AgGaS2 [R-3m] (+1.5% shear strain between [11-20] and [1-100]) was studied in DFT (r2SCAN) (remark: doubtful), where its electron effective mass m* equals 0.32 m_0. tetragonal KF5 [I4_1/amd] was studied in DFT (r2SCAN), where its electron effective mass m* equals 0.47 m_0. Within LAK, La2GeBr2 [P-3m1] is found to have an electron effective mass m* of 0.39 m_0. rhombohedral ordered Hg0.25Mg0.75S [R3m] was studied in hybrid DFT (HSE06), where its electron effective mass m* equals 0.23 m_0.